First-principles data

We ran HSE06 on r2SCAN geometries on an O atom (bonded to 1 In and 2 Ga; 2.59 Å from the defect) at interstitial H (charge -1; as H on metal; nearest metals Ga at 1.6 Å, In at 2.1 Å, Ga at 2.9 Å, Ga at 3.3 Å and Ga at 3.7 Å) in non-crystalline In–Ga–Zn oxide with [In]:[Ga]:[Zn] = 2:1:1 (remark: such values missed their lab check; a learned potential made the glass; usually not the lowest form at this charge; includes a lasting rearrangement of the glass) and found that its C_Q(¹⁷O) is 4.80 MHz. When an O atom (bonded to 2 In and 2 Ga; 3.41 Å from the defect) at an O vacancy (charge +2; the missing O was bonded to 2 In and 1 Zn; nearest metals Zn at 2.1 Å, In at 2.2 Å, In at 2.4 Å, Ga at 3.1 Å and Ga at 3.4 Å) in amorphous InGaZnO4 is calculated with HSE06 on r2SCAN geometries (remark: such values missed their lab check; a learned potential made the glass; the sign means little, as η is near 1), the C_Q(¹⁷O) is 2.98 MHz. We ran HSE06 on r2SCAN geometries on an O atom (bonded to 1 Ga and 2 Zn; 2.89 Å from the defect) at an O vacancy holding one H (charge -1; as H on metal; the missing O was bonded to 1 In and 2 Zn; nearest metals Zn at 1.8 Å, In at 2.1 Å, Zn at 2.8 Å, Zn at 2.8 Å and Zn at 3.0 Å) in non-crystalline In–Ga–Zn oxide with [In]:[Ga]:[Zn] = 1:3:6 (remark: such values missed their lab check; a learned potential made the glass; it may ionize in a larger cell; metals trap two of the electrons, and in HSE06 such forms are almost never as stable as charge +1) and found that its C_Q(¹⁷O) is 2.31 MHz. When an O atom (bonded to 2 Ga and 1 Zn; 3.62 Å from the defect) at an O vacancy (charge +2; the missing O was bonded to 2 Ga and 2 Zn; nearest metals Ga at 2.5 Å, Zn at 2.6 Å, Zn at 3.0 Å, Ga at 3.1 Å and Zn at 3.1 Å) in amorphous Ga-Zn oxide (Ga:Zn = 1:1) is calculated with LAK on r2SCAN geometries (remark: such values missed their lab check; a learned potential made the glass), the C_Q(¹⁷O) is 6.43 MHz. When an O atom (bonded to 3 In and 1 Zn; 3.04 Å from the defect) at interstitial H (charge +1; as a hydroxyl; nearest metals Zn at 2.5 Å, In at 2.6 Å, In at 2.9 Å, In at 3.1 Å and Ga at 3.2 Å) in amorphous In-Ga-Zn oxide (In:Ga:Zn = 4:2:3) is calculated with LAK on r2SCAN geometries (remark: such values missed their lab check; a learned potential made the glass), the C_Q(¹⁷O) is 1.84 MHz. When an O atom (bonded to 1 In and 2 Ga; 3.04 Å from the defect) at interstitial H (charge -1; as H on metal; nearest metals Zn at 1.6 Å, In at 2.1 Å, Ga at 2.4 Å, Ga at 3.1 Å and Ga at 3.2 Å) in non-crystalline In–Ga–Zn oxide with [In]:[Ga]:[Zn] = 1:3:2 is calculated with HSE06 on r2SCAN geometries (remark: such values missed their lab check; a learned potential made the glass; usually not the lowest form at this charge; includes a lasting rearrangement of the glass), the C_Q(¹⁷O) is 5.57 MHz. We ran LAK on r2SCAN geometries on an O atom (bonded to 3 In; 3.82 Å from the defect) at interstitial H (charge -1; as a hydroxyl; nearest metals In at 2.4 Å, In at 2.4 Å, In at 2.5 Å, In at 2.9 Å and Ga at 3.0 Å) in non-crystalline In–Ga–Zn oxide with [In]:[Ga]:[Zn] = 4:1:1 (remark: such values missed their lab check; a learned potential made the glass; metals trap two of the electrons, and in HSE06 such forms are almost never as stable as charge +1; includes a lasting rearrangement of the glass) and found that its C_Q(¹⁷O) is 4.37 MHz. When an O atom (bonded to 1 Ga and 2 Zn; 3.73 Å from the defect) at an O vacancy holding two H (charge +2; as one H on metal and a hydroxyl; the missing O was bonded to 3 Ga; nearest metals Ga at 1.6 Å, Ga at 2.0 Å, Ga at 2.7 Å, Ga at 3.4 Å and Ga at 3.4 Å) in amorphous ternary oxide containing gallium and zinc in a mole ratio of 2 to 1 is calculated with DFT (r2SCAN) (remark: such values missed their lab check; a learned potential made the glass; includes a lasting rearrangement of the glass), the C_Q(¹⁷O) is 5.07 MHz and the electric field gradient asymmetry parameter is 0.75. When an O atom (bonded to 2 In and 2 Zn; 3.99 Å from the defect) at interstitial H (charge +1; as a hydroxyl; nearest metals Ga at 2.4 Å, Zn at 2.5 Å, Ga at 3.2 Å, In at 3.3 Å and In at 3.6 Å) in non-crystalline In–Ga–Zn oxide with [In]:[Ga]:[Zn] = 1:1:2 is calculated with LAK on r2SCAN geometries (remark: such values missed their lab check; a learned potential made the glass), the C_Q(¹⁷O) is 2.02 MHz. We ran LAK on r2SCAN geometries on an O atom (bonded to 2 In and 1 Zn; 3.91 Å from the defect) at interstitial H (charge -1; as H on metal; nearest metals In at 2.0 Å, In at 2.0 Å, Zn at 2.4 Å, Zn at 2.8 Å and In at 3.6 Å) in non-crystalline In–Ga–Zn oxide with [In]:[Ga]:[Zn] = 5:1:3 (remark: such values missed their lab check; a learned potential made the glass; usually not the lowest form at this charge) and found that its C_Q(¹⁷O) is 3.46 MHz. When an O atom (bonded to 2 In and 1 Ga; 3.21 Å from the defect) at an O vacancy (charge 0; the missing O was bonded to 1 In and 2 Ga; nearest metals Ga at 1.4 Å, Ga at 1.6 Å, In at 2.6 Å, In at 3.8 Å and In at 3.9 Å) in amorphous ternary oxide containing indium and gallium in a mole ratio of 1 to 1 is calculated with HSE06 on r2SCAN geometries (remark: such values missed their lab check; a learned potential made the glass), the C_Q(¹⁷O) is 5.69 MHz. When an O atom (bonded to 3 In and 1 Zn; 2.72 Å from the defect) at interstitial H (charge -1; as a hydroxyl; nearest metals Zn at 2.4 Å, Zn at 2.4 Å, Zn at 2.5 Å, In at 2.8 Å and In at 2.9 Å) in non-crystalline In–Ga–Zn oxide with [In]:[Ga]:[Zn] = 3:1:2 is calculated with DFT (r2SCAN) (remark: such values missed their lab check; a learned potential made the glass; metals trap two of the electrons, and in HSE06 such forms are almost never as stable as charge +1), the C_Q(¹⁷O) is 2.00 MHz and the electric field gradient asymmetry parameter is 0.49. We ran HSE06 on r2SCAN geometries on an O atom (bonded to 2 In and 1 Ga; 3.19 Å from the defect) at interstitial H (charge +1; as a hydroxyl; nearest metals Ga at 2.5 Å, In at 2.7 Å, Zn at 2.7 Å, In at 2.9 Å and Ga at 2.9 Å) in non-crystalline In–Ga–Zn oxide with [In]:[Ga]:[Zn] = 1:2:1 (remark: such values missed their lab check; a learned potential made the glass) and found that its C_Q(¹⁷O) is -4.30 MHz. When an O atom (bonded to 1 In and 3 Zn at 1.87 to 2.17 Å) in amorphous In-Ga-Zn oxide (In:Ga:Zn = 2:1:2) (defect-free, quenched sample 2) is calculated with LAK on r2SCAN geometries (remark: such values missed their lab check; a learned potential made the glass), the C_Q(¹⁷O) is 1.70 MHz. We ran LAK on r2SCAN geometries on an O atom (bonded to 2 In and 1 Ga; 2.69 Å from the defect) at an O vacancy holding two H (charge 0; as two H on metals; the missing O was bonded to 3 In; nearest metals In at 1.7 Å, In at 2.3 Å, In at 2.3 Å, In at 3.1 Å and In at 3.6 Å) in non-crystalline In–Ga–Zn oxide with [In]:[Ga]:[Zn] = 10:1:1 (remark: such values missed their lab check; a learned potential made the glass) and found that its C_Q(¹⁷O) is 3.90 MHz. When an O atom (bonded to 4 In; 3.21 Å from the defect) at an O vacancy (charge +2; the missing O was bonded to 4 In; nearest metals In at 2.4 Å, In at 2.5 Å, In at 2.6 Å, In at 3.1 Å and In at 3.2 Å) in amorphous In-Ga oxide (In:Ga = 3:1) is calculated with LAK on r2SCAN geometries (remark: such values missed their lab check; a learned potential made the glass; includes a lasting rearrangement of the glass), the C_Q(¹⁷O) is 3.38 MHz. When an O atom (bonded to 1 In and 3 Zn; 3.99 Å from the defect) at an O vacancy holding two H (charge +2; as one H on metal and a hydroxyl; the missing O was bonded to 1 In and 2 Zn; nearest metals Zn at 1.9 Å, In at 2.2 Å, Zn at 2.4 Å, In at 3.1 Å and Zn at 3.6 Å) in amorphous In-Ga-Zn oxide (In:Ga:Zn = 2:1:3) is calculated with DFT (r2SCAN) (remark: such values missed their lab check; a learned potential made the glass; the sign means little, as η is near 1), the C_Q(¹⁷O) is 1.59 MHz and the electric field gradient asymmetry parameter is 1. When an O atom (bonded to 2 In and 2 Ga at 2.09 to 2.25 Å) in non-crystalline In–Ga–Zn oxide with [In]:[Ga]:[Zn] = 2:2:1 (pristine, quenched model 7) is calculated with r2SCAN with semicore states (remark: such values missed their lab check; a learned potential made the glass), the C_Q(¹⁷O) is 3.02 MHz. We ran DFT (r2SCAN) on an O atom (bonded to 3 Ga; 3.67 Å from the defect) at interstitial H (charge -1; as a hydroxyl; nearest metals Ga at 2.4 Å, Ga at 2.4 Å, Ga at 2.4 Å, Ga at 2.5 Å and Ga at 2.8 Å) in non-crystalline In–Ga–Zn oxide with [In]:[Ga]:[Zn] = 1:4:1 (remark: such values missed their lab check; a learned potential made the glass; it may ionize in a larger cell; metals trap two of the electrons, and in HSE06 such forms are almost never as stable as charge +1) and found that its C_Q(¹⁷O) is 5.43 MHz and its electric field gradient asymmetry parameter is 0.40. We ran LAK on r2SCAN geometries on an O atom (bonded to 4 Zn; 2.54 Å from the defect) at interstitial H (charge -1; as H on metal; nearest metals Zn at 1.6 Å, Zn at 1.9 Å, Zn at 2.4 Å, Zn at 2.4 Å and Zn at 2.9 Å) in amorphous ternary oxide containing indium and zinc in a mole ratio of 1 to 5 (remark: such values missed their lab check; a learned potential made the glass; usually not the lowest form at this charge) and found that its C_Q(¹⁷O) is 2.66 MHz. When an O atom (bonded to 3 Ga at 1.81 to 2.08 Å) in amorphous Ga2O3 (pristine, quenched model 2) is calculated with LAK on r2SCAN geometries (remark: such values missed their lab check; a learned potential made the glass), the C_Q(¹⁷O) is 4.82 MHz. We ran r2SCAN with semicore states on an O atom (bonded to 3 Ga at 1.88 to 1.91 Å) in amorphous ternary oxide containing indium and gallium in a mole ratio of 1 to 5 (pristine, quenched model 1) (remark: such values missed their lab check; a learned potential made the glass) and found that its C_Q(¹⁷O) is 6.07 MHz. We ran DFT (r2SCAN) on an O atom (bonded to 3 In; 3.00 Å from the defect) at an O vacancy holding one H (charge +1; as H on metal; the missing O was bonded to 2 In and 1 Ga; nearest metals In at 1.9 Å, In at 2.1 Å, Ga at 2.6 Å, Ga at 3.1 Å and Ga at 3.3 Å) in amorphous ternary oxide containing indium and gallium in a mole ratio of 2 to 1 (remark: such values missed their lab check; a learned potential made the glass) and found that its C_Q(¹⁷O) is 3.30 MHz and its electric field gradient asymmetry parameter is 0.31. We ran r2SCAN with semicore states on an O atom (bonded to 4 Zn at 1.90 to 2.05 Å) in non-crystalline In–Ga–Zn oxide with [In]:[Ga]:[Zn] = 1:1:4 (pristine, quenched model 3) (remark: such values missed their lab check; a learned potential made the glass) and found that its C_Q(¹⁷O) is 2.66 MHz. We ran DFT (r2SCAN) on an O atom (bonded to 3 Ga at 1.88 to 1.92 Å) in amorphous Ga-Zn oxide (Ga:Zn = 5:1) (defect-free, quenched sample 2) (remark: such values missed their lab check; a learned potential made the glass) and found that its C_Q(¹⁷O) is 5.14 MHz and its electric field gradient asymmetry parameter is 0.30. When an O atom (bonded to 2 In and 1 Zn; 3.23 Å from the defect) at interstitial H (charge -1; as a hydroxyl; nearest metals In at 2.6 Å, In at 2.7 Å, In at 2.7 Å, Zn at 2.9 Å and Zn at 3.1 Å) in amorphous ternary oxide containing indium and zinc in a mole ratio of 1 to 1 is calculated with LAK on r2SCAN geometries (remark: such values missed their lab check; a learned potential made the glass; metals trap two of the electrons, and in HSE06 such forms are almost never as stable as charge +1; includes a lasting rearrangement of the glass), the C_Q(¹⁷O) is 4.63 MHz.